α-cristobalite SiO2(101) with 4.9 single silanols per nm², reaction Ga-O-H* + SiH(NMe2)3 → Ga-O-SiH(NMe2)2* + HNMe2 (next cycle's ligand exchange; following O-H* + GaMe3 → O-GaMe2* + CH4 and then O-GaMe2* + H2O → O-GaMe(OH)* + CH4 and then O-GaMe(OH)* + H2O → O-Ga(OH)2* + CH4; the grafted Ga is bonded to one O and one OH of the surface), 1.63 nm² cell by HSE06-D3(BJ)//r2SCAN+rVV10 (remark: not checked against measurements; the starting surface has a lower form) -> E_rxn (non-interacting reactants to non-interacting products) -1.28 eV, reaction energy from separated reactants to separated products at the most favorable site found -1.34 eV
amorphous MgAl2O4 network, reaction Mg-O + HF → Mg-F + H-O of one molecule with one Mg-O bond, one 2.12 Å bond taken as a low-product site, its attacked Mg bound to 5 O and its leaving O bound to 1 Al and 3 Mg at 83°, 88° and 128° to the bond by r2SCAN+rVV10 (remark: this method missed its lab check on reaction energies; a learned potential made the glass; other bonds change too; the search is unsure in glasses with a metal; the molecule falls apart with no barrier; the attacked bond doesn't fully break; includes a lasting rearrangement of the glass) -> reaction energy relative to the gas-phase molecule and the pristine glass (negative = exothermic) -1.93 eV
Cl-covered Ge(001)-2×1, reaction SiH2(g) + Cl* → SiH2Cl* (insertion in a surface bond) at a surface Ge atom, 2.56 nm² cell by HSE06-D3(BJ)//r2SCAN+rVV10 (remark: not checked against measurements; a structure isn't fully relaxed; other bonds change too) -> E_rxn (product vs. separated reactants) -3.40 eV
hydroxylated monoclinic-phase HfO2 (-111), OH site density 2.3 per nm² terminal plus 2.3 per nm² bridging, reaction O-SiH2(NHtBu)* + H2O → O-SiH2(OH)* + tBuNH2 (co-reactant's ligand exchange; following O-H* + SiH2(NHtBu)2 → O-SiH2(NHtBu)* + tBuNH2; the grafted Si is bonded to two O of the surface), 1.31 nm² simulation cell by HSE06-D3(BJ)//r2SCAN+rVV10 (remark: not checked against measurements; other bonds change too) -> reaction energy with both reactants and products at infinite separation -0.02 eV, product-complex energy relative to the separated reactants (products adsorbed, not yet desorbed) -0.93 eV, desorption energy of the volatile product 0.91 eV